[RPBE//rev-vdW-DF2] splitting of chemisorbed SiClN(CH3)2 into adsorbed SiN(CH3)2 and a chlorine adatom on Si-terminated Mo3Si(110) (remark: not checked against measurements): reaction energy relative to isolated adsorbed species, without coadsorbate interactions = 0.38 eV
[LDA] wurtzite GaN with Ca on 16.7% of the cation sites and Nb on 8.33% of the cation sites, stress-free, one quasi-random Ga36Ca8Nb4N48 cell (remark: not checked against measurements): lattice parameter a = 3.274 Å, unit-cell dimension along the c axis = 5.227 Å
[r2SCAN+rVV10] substrate-free HfO2 film with a thickness of 8 cation layers, cut parallel to the (110) plane of the polar Pca21 crystal, polar axis along c, each face with 3 extra O in peroxide form per 36 Å² surface cell (remark: not checked against measurements): mean cation–anion bond length in cation layer 1 (numbered from the higher-vacuum-level side) = 2.071 Å, mean cation–anion bond length in cation layer 2 (numbered from the higher-vacuum-level side) = 2.132 Å, mean cation–anion bond length in cation layer 3 (numbered from the higher-vacuum-level side) = 2.133 Å, mean cation–anion bond length in cation layer 4 (numbered from the higher-vacuum-level side) = 2.129 Å, mean cation–anion bond length in cation layer 5 (numbered from the higher-vacuum-level side) = 2.129 Å, mean cation–anion bond length in cation layer 6 (numbered from the higher-vacuum-level side) = 2.131 Å
[transition-state theory on rev-vdW-DF2//r2SCAN+rVV10] amorphous Si3N4 film surface with NH2 and NH site densities of 4.3 and 4.3 nm⁻², respectively, reaction Ru(tmm)(CO)3 → Ru(tmm)(CO)2* + CO (Ru(tmm)(CO)3 = tricarbonyl(trimethylenemethane)ruthenium) at a full inhibitor layer of benzotriazole (bound by benzotriazole + NH2* → C6H4N3* + NH3; 3.4 per nm²), less one molecule per cell,, 1.16 nm² surface unit cell, gas-phase pressure of 10 Pa (remark: not checked against measurements; an unconfirmed saddle; its edge-sharing tetrahedra may be unusually reactive; one patch of a glass that a learned potential made; the slab has a lower form; with estimated vibrations): Arrhenius Ea of the reaction from the adsorbed state at 250 °C = 1.91 eV, log10 of the first-order rate constant for reaction of the adsorbed species, in s⁻¹, at 250 °C = -5.0, log10(k_−1/s⁻¹) for the reverse step at 250 °C = 6.2, base-10 logarithm of the reactive sticking coefficient, 250 °C = -17.8
[r2SCAN] O vacancy in amorphous In–Ga–Zn–O with a cation ratio In:Ga:Zn of 1:3:2, Fermi energy at EC, chemical potential set by ½O2 (remark: a learned potential made the glass; not checked against measurements): standard deviation over samples of the lowest formation energy among all sites, charge +2 = 0.20 eV, standard deviation over samples of the lowest formation energy among all sites, charge 0 = 0.21 eV
[scalar-relativistic ωB97M-V] isolated system of one neutral sodium atom and one neutral lutetium atom, different orbitals for different spins, lowest state found (remark: unlike r2SCAN's): number of excess majority-spin electrons at a distance of 2.8 Å = 0.00, number of excess majority-spin electrons at a distance of 3 Å = 0.00
[r2SCAN] TiSi2 (space group Fddd, No. 70), freestanding NW (wire axis ∥ [010], D = 0.44 nm), crystal axes a, b, c in increasing length, each repeating unit containing 9 atoms as Ti3Si6 (remark: partly reconstructed from the ideal cut; magnetic here, unlike the bulk, perhaps spuriously): smearing-broadened DOS(EF) for an in-gap Fermi level = 0.000 states/(eV atom)
[PBEsol on r2SCAN geometries] CuAu (space group P4/mmm, No. 123), slip by 1/2[1-10] on the (111) plane (remark: not checked against measurements): unstable stacking fault energy γ_usf with relaxation only normal to the slip plane = 556 mJ/m²
[HSE06 on r2SCAN geometries] In-Ga-Zn oxide (amorphous, 1:2:1 metal atomic ratio), O atom (bonded to 2 In and 1 Ga; 2.77 Å from the defect) at an O vacancy holding one H (charge +1; as H on metal; the missing O was bonded to 1 In and 2 Ga; nearest metals Ga at 1.8 Å, In at 1.9 Å, Ga at 2.2 Å, Ga at 3.6 Å and Ga at 3.7 Å) (remark: such values missed their lab check; a learned potential made the glass; includes a lasting rearrangement of the glass): ¹⁷O C_Q = 5.51 MHz
[r2SCAN+rVV10] freestanding (110)-oriented tetragonal Hf0.5Zr0.5O2 (P42/nmc) thin film with a thickness of 6 cation layers, indexed on a 3.6 × 3.6 × 5.2 Å cell, Hf and Zr in alternate planes, 2×1 cell, bare, held to its symmetry (remark: the same calculation in HSE06 missed its lab check; keeps its phase only while its symmetry is held; the k-mesh can miss a band edge): E_vac − E_VBM(bulk) averaged over both surfaces = 8.17 eV
[ωB97M-V//ωB97X-D3(BJ)] gas-phase dissociative ionization e⁻ + Ir(thd)(CO)2 → Ir(thd)(CO)⁺ + CO + 2 e⁻, thd: 2,2,6,6-tetramethyl-3,5-heptanedionato (remark: not checked against measurements; far from the other functionals; includes a large, rough spin-orbit shift): thermodynamic threshold energy at 0 K = 10.01 eV
[rev-vdW-DF2] Cp adsorbed on Al/Ni-terminated NiAl(110) precovered with 3.7 I per nm², supercell area of 1.64 nm² (remark: this method missed its lab check on clean surfaces; the clean surface's cell may differ in width): ΔE_ads relative to the clean surface (positive = weaker adsorption) = -0.14 eV
[DD-r2SCAN] tetragonal GeO2, As substituting for Ge, lowest-energy configuration for each charge state (remark: not checked against measurements): relaxation volume ΔV_rel of the -1 charge state, Fermi energy at the valence band edge = 10.7 Å3, relaxation volume (charge state -1, electron reservoir at the CBM) = 2.3 Å3, sensitivity of the defect formation energy to biaxial tensile strain in the (001) plane, charge state -1, electron chemical potential at the VBM = -194 meV/%, rate of change of formation energy with axial tensile strain, stress applied along [100] only, charge -1, electron chemical potential at the valence band maximum = -51 meV/%
[r2SCAN+rVV10 on rev-vdW-DF2 geometries] pristine (110) facet of Mo, ordered monolayer of the carboxylic acid C13H23F3O2 (R-COOH → RCOO* + ½ H2, R = 12,12,12-trifluorododecyl), Γ = 3.58 molecules nm⁻², 1/cell (remark: not checked against measurements): work function of the unfunctionalized surface = 4.76 eV
[rev-vdW-DF2] elementary step C6H6* + O* → cyclo-CCHCHCHCHCH* + OH* over Rh(111): C–H distance in the transition state, breaking bond = 1.45 Å, length of the forming H-O bond in the transition state = 1.25 Å, absolute value of the transition-state imaginary frequency, frozen slab = 1663 cm^-1, q_Bader(ads) at the TS = -0.80 e, zero-point vibrational energy correction to the forward reaction barrier = -0.16 eV
[r2SCAN+rVV10] polar Pca2₁ phase of ZrO2 with 6.25 cat.% Y and compensating vacancies on 1.56% of O sites, (001) layer biaxially strained by 0%, one Zr30Y2O63 quasirandom cell, no configurational averaging (remark: not checked against measurements): ⟨ε^S⟩, static relative permittivity = 25.2, εzz^S (static, z along the film normal) = 28.2, mean optical dielectric constant = 4.97, long-axis (a) static dielectric constant, strain-clamped = 21.2, ε22(0), electronic plus ionic, at fixed strain = 26.3, static dielectric constant along the polar c axis at fixed strain = 28.2